monoclinic ZrO₂ in P2₁/c, Ti_Zr–Si_Zr center, charge 0, C1 symmetry, local vibrational mode: the 2nd highest of 3, mainly a stretch of O-Si
functional: HSE06 at r²SCAN's lattice
remark: its lab check passed, but had no case like this; the structure may be metastable in r2SCAN
harmonic frequency ω: 888 cm⁻¹

α-Al₂O₃, Hᵢ–Y_Al center, charge -1, C3 symmetry, local vibrational mode: the highest of 2, an asymmetric Al-H-Y stretch
functional: RPBE at r²SCAN's lattice
remark: rough, as the stretch pulls hard on its neighbours
harmonic frequency ω: 2442 cm⁻¹

alpha-quartz SiO₂ in P3₂21, S_O–B_Si center, charge 0, C1 symmetry, local vibrational mode: the 2nd highest of 4
functional: PBEsol at r²SCAN's lattice
remark: its lab check passed, but had no case like this
harmonic frequency ω: 1221 cm⁻¹

Ge(100)-(2×1), with one OH and one H on each dimer, and every OH on the same side of the row, band of the bend of GeH bonded to three Ge (2 modes per cell) at the reacting site before the step O-H* + Hf(NMe2)4 → O-Hf(NMe2)3* + HNMe2, 1.3 nm² cell
functional: DFT-PBEsol
intensity-weighted mean harmonic frequency: 519 cm⁻¹

clean Si(111)-2×2 with adatoms, band of the rock of CH3 bonded to Si (mixed with the wag of SiH2 bonded to C and Si; 2 modes per cell) at the reacting site after the step SiH3CH3(g) → SiH2CH3* + H* (at an adatom and the nearest rest atom (bare Si and bare Si)), 1.5 nm² supercell
functional: rev-vdW-DF2
remark: the product may have lower forms
intensity-weighted mean harmonic frequency: 847 cm⁻¹

β-Si3N4(0001) with 6.0 NH2 and 6.0 NH per nm², band of the free N-H stretch of hydrogen-bonded NH2 bonded to Hf and Si (one mode per cell) at the reacting site after the step N-H* + Hf(OMe)4 → N-Hf(OMe)3* + MeOH, 1.5 nm² cell
functional: rev-vdW-DF2
remark: such values missed their lab check in r2SCAN+rVV10; the product may have lower forms
harmonic frequency ω: 3385 cm⁻¹

4H-SiC in P63mc, C on Si's site, 4H polytype, charge 0, C3v symmetry, local vibrational mode: the 3rd highest of 3, mainly a stretch of C-C, in a phonon gap
functional: HSE06 at r²SCAN's lattice
remark: its lab check passed, but had no case like this
harmonic frequency ω: 713 cm⁻¹

zinc-blende GaAs, Si_Ga–Si_As center, charge 0, C3v symmetry, local vibrational mode: the 3rd highest of 4, 2-fold degenerate
functional: HSE06 at r²SCAN's lattice
harmonic mode frequency ω (64-site supercell, Brillouin zone sampled at one point): 365 cm⁻¹

bare Mo(110), band of the up-and-down vibration of H bonded to three Mo (mixed with the in-plane vibration of H bonded to three Mo; 2 modes per cell) at the reacting site after the step H2 → H* + H* (H2 dissociates at a bond to H), 1.1 nm² cell
functional: DFT-PBEsol
remark: such values missed their lab check in r2SCAN+rVV10; the product may have lower forms
intensity-weighted mean harmonic frequency: 1177 cm⁻¹

hydroxylated MgO(111), with 13.1 bridging OH per nm², band of the Mg-O stretch of OH bonded to three Mg (2 modes per cell) at the reacting site after the step O-H* + MoO2Cl2 → O-MoO2Cl* + HCl, 0.9 nm² supercell
functional: r²SCAN+rVV10
remark: such values missed their lab check in r2SCAN+rVV10; the product may have lower forms; less sure, as it couples to atoms that were held
intensity-weighted mean harmonic frequency: 479 cm⁻¹

hydroxylated β-Ga2O3(010), with 5.8 terminal OH and 5.8 bridging OH per nm², band of the bend of OH bonded to two Ga (the highest in wavenumber of 6 such; 2 modes per cell), 1.4 nm² cell
functional: rev-vdW-DF2
remark: such values missed their lab check in r2SCAN+rVV10
intensity-weighted mean harmonic frequency: 1237 cm⁻¹

GaN(10-10), with one OH on each top Ga and one H on each top N, band of the antisymmetric Ga-N stretch of NH bonded to three Ga (mixed with the skeletal bend at NH bonded to three Ga; skeletal bend at Ga bonded to three N and O; 11 modes per cell), 1.0 nm² cell
functional: DFT-PBEsol
remark: less sure, as it couples to atoms that were held
intensity-weighted mean harmonic frequency: 575 cm⁻¹